triclinic MgIn2Se2S2 (P1); r2SCAN50 (remark: doubtful: it includes the strain energy of another functional's geometry); energy of mixing from MgIn2Se4 and MgIn2S4 in the I-4 structure 2.638 meV/atom